First-principles data

Task: estimate the DFT-LDA result for SnSi8C (space group R3m).
Answer: ΔH_f 0.30 eV/atom

Task: estimate the DFT (r2SCAN) result for Mg3BeN2O (space group P4/mmm).
Answer: average volume per atom 10.2 Å^3/atom

Task: estimate the optB86b-vdW result for Fe7Pt (space group I4/mmm).
Answer: mean density of states in a window of roughly ±0.2 eV centred on E_F 0.634 states/eV per atom, electron spin polarization in an energy window around E_F -29.38 % and largest atomic spin magnetic moment 2.665 Bohr magnetons

Task: estimate the DFT (r2SCAN) result for La2AgN2O (space group C2/m) (remark: doubtful).
Answer: conduction-band effective mass 0.89 mₑ

Task: estimate the revTPSS result for PbBi2Te2Se2 (space group P2/m) (+1.5% [100] uniaxial strain).
Answer: conduction-band effective mass 0.25 mₑ

Q: What does MS-PBEl give for Ru3Pd3Al5In (space group Cmm2)?
A: The mean density of states in a window of roughly ±0.4 eV centred on E_F is 0.234 states/eV per atom.

Task: estimate the GW (G0W0@r2SCAN) result for Al4Se4TeS (space group Pmm2) (-3% (100) biaxial strain).
Answer: theoretical bandgap 3.64 eV

Task: estimate the hybrid DFT (HSE06) result for Ga5Al2N7 (space group Imm2) (Imm2 ordering, 48% unlike pairs).
Answer: theoretical direct gap E_g,dir 3.603 eV

Task: estimate the hybrid DFT (HSE06) result for Ni3Pd3AgBi (space group Amm2) (no spin) (remark: doubtful: it includes the strain energy of another functional's geometry).
Answer: total energy relative to the FM-initialised calculation 507.7 meV per Ni atom

Task: estimate the PET-OMat-S (machine-learned potential) result for Rh4Co2In2BC (space group I4/mmm).
Answer: minimum optical phonon frequency ω_min at the Γ point (imaginary modes negative) 40.71 1/cm

Task: estimate the EAM (force field) result for Mg2Al (space group Cmcm).
Answer: Debye temperature (elastic) 415.6 K

Task: estimate the DFT (r2SCAN) result for Hf4ZrRh (space group P4/mmm) (+1% [001] uniaxial strain).
Answer: mean density of states in a window of roughly ±0.2 eV centred on E_F 0.921 states/eV per atom, energy relative to the unstrained structure 0.354 meV atom⁻¹ and stress along the uniaxial loading direction (positive for tension) 0.786 GPa